## CdInBr3 (Pnma)
r2SCAN+rVV10 results
V/N: 29 Å³ per atom

## CsZr9Se12 (P31m), no spin
r2SCAN meta-GGA results
V/N: 27 Å³ per atom

## KNa3Pd4P8 (P-1)
r2SCAN meta-GGA results
V/N: 18 Å³ per atom

## CsKAgNbS4 (Fdd2)
r2SCAN+rVV10 results
V/N: 42 Å³ per atom

## Cu3Al2 (I4/mmm)
r2SCAN meta-GGA results
V/N: 13 Å³ per atom

## spinel Li2MgTi3O8
r2SCAN meta-GGA results
V/N: 11 Å³ per atom

## Th2C (P-3m1)
r2SCAN meta-GGA results
V/N: 25 Å³ per atom

## Rb2AlBO4 (F-43m)
r2SCAN meta-GGA results
V/N: 13 Å³ per atom